{"compound": "hexagonal CoRe₃", "space_group": "P6₃/mmc", "method": "r2SCAN", "formation energy [eV atom⁻¹]": -0.01}
{"compound": "monoclinic O₂₆Sc₉W₄", "space_group": "C2/m", "method": "r2SCAN+U", "K_0 [GPa]": 172}
{"compound": "trigonal Be₂N₂Zn", "space_group": "P-3m1", "method": "HSE06", "calculated band gap [eV]": 4.67}
{"compound": "monoclinic CuO₆V₂(120) surface", "space_group": "P2₁/c", "method": "r2SCAN", "specific surface energy [J/m^2]": 0.57}
{"compound": "monoclinic CuMo₇O₄₈Ta₁₆", "space_group": "C2/m", "method": "r2SCAN+U", "remark": "the magnetic order is undecided", "largest site-resolved magnetic moment [Bohr magnetons]": 1.83, "saturation magnetization [T]": 0.00, "energetic preference for ferromagnetism over the lowest-lying alternative ordering [meV per magnetic atom]": -12}
{"compound": "K2(NO2)Br", "space_group": "Pbca", "method": "r2SCAN+rVV10", "K_0 [GPa]": 19}
{"compound": "KPb3SnV3O12", "space_group": "P-3", "method": "r2SCAN", "crystal density [g cm⁻³]": 5.64, "ΔE vs. competing phases [meV atom⁻¹]": 17, "E_coh per atom [eV atom⁻¹]": 5.16}
{"compound": "IrOsSbTeSeS", "space_group": "Pca21", "method": "r2SCAN+rVV10", "cell volume per atom [Å³ per atom]": 19.2}